[r2SCAN] intermetallic SrIr4In8 [I4/mmm, No. 139]: states at the Fermi level per eV per atom of its element (Sr 4d) = 0.42, states at the Fermi level per eV per atom of its element (Ir 5d) = 0.69, states at the Fermi level per eV per atom of its element (In 5s) = 0.058, states at the Fermi level per eV per atom of its element (In 5p) = 0.34
[r2SCAN] GaNbS2 [P-6m2]: states at the Fermi level per eV per atom of its element (Ga 4s) = 0.16, states at the Fermi level per eV per atom of its element (Ga 4p) = 0.20, states at the Fermi level per eV per atom of its element (Nb 4d) = 0.57, states at the Fermi level per eV per atom of its element (S 3p) = 0.15
[r2SCAN] magnesium palladium arsenide MgPd7As2 [I4/mmm, No. 139]: states at the Fermi level per eV per atom of its element (Pd 4d) = 0.21, states at the Fermi level per eV per atom of its element (As 4s) = 0.049, states at the Fermi level per eV per atom of its element (As 4p) = 0.37
[r2SCAN] HfTi2NiPd3As4 [Pm, No. 6]: states at the Fermi level per eV per atom of its element (Hf 5d) = 0.16, states at the Fermi level per eV per atom of its element (Ti 3d) = 0.31, states at the Fermi level per eV per atom of its element (Ni 3d) = 0.13, states at the Fermi level per eV per atom of its element (Pd 4d) = 0.070, states at the Fermi level per eV per atom of its element (As 4s) = 0.003, states at the Fermi level per eV per atom of its element (As 4p) = 0.067
[r2SCAN] scandium aluminum antimonide Sc6AlSb2 [P-62m, No. 189]: states at the Fermi level per eV per atom of its element (Sc 3d) = 0.78, states at the Fermi level per eV per atom of its element (Al 3p) = 0.14, states at the Fermi level per eV per atom of its element (Sb 5s) = 0.002, states at the Fermi level per eV per atom of its element (Sb 5p) = 0.056
[r2SCAN] V2MoB2 [P4/mbm]: states at the Fermi level per eV per atom of its element (V 3d) = 0.58, states at the Fermi level per eV per atom of its element (Mo 4d) = 0.41, states at the Fermi level per eV per atom of its element (B 2p) = 0.071
[r2SCAN] intermetallic Hf3RhAu2Al3 [P-62m, No. 189]: states at the Fermi level per eV per atom of its element (Hf 5d) = 0.65, states at the Fermi level per eV per atom of its element (Rh 4d) = 0.28, states at the Fermi level per eV per atom of its element (Au 5d) = 0.11, states at the Fermi level per eV per atom of its element (Al 3p) = 0.26
[r2SCAN] intermetallic LaScHfIr2 [I-4m2, No. 119]: states at the Fermi level per eV per atom of its element (La 5d) = 1.27, states at the Fermi level per eV per atom of its element (La 4f) = 0.086, states at the Fermi level per eV per atom of its element (Sc 3d) = 0.60, states at the Fermi level per eV per atom of its element (Hf 5d) = 0.85, states at the Fermi level per eV per atom of its element (Ir 5d) = 0.19
[r2SCAN] intermetallic Pd2ZnAl8 [C2/m, No. 12]: states at the Fermi level per eV per atom of its element (Pd 4d) = 0.10, states at the Fermi level per eV per atom of its element (Zn 3d) = 0.014, states at the Fermi level per eV per atom of its element (Al 3p) = 0.17
[r2SCAN] Mg3Zr [P4/nmm]: states at the Fermi level per eV per atom of its element (Zr 4d) = 0.85
[r2SCAN] scandium indium telluride Sc5In2Te2 [Cmce, No. 64]: states at the Fermi level per eV per atom of its element (Sc 3d) = 0.67, states at the Fermi level per eV per atom of its element (In 5s) = 0.005, states at the Fermi level per eV per atom of its element (In 5p) = 0.074, states at the Fermi level per eV per atom of its element (Te 5s) = 0.005, states at the Fermi level per eV per atom of its element (Te 5p) = 0.029
[r2SCAN] intermetallic ZrPtZn2 [F-43m, No. 216]: states at the Fermi level per eV per atom of its element (Zr 4d) = 1.02, states at the Fermi level per eV per atom of its element (Pt 5d) = 0.19, states at the Fermi level per eV per atom of its element (Zn 3d) = 0.013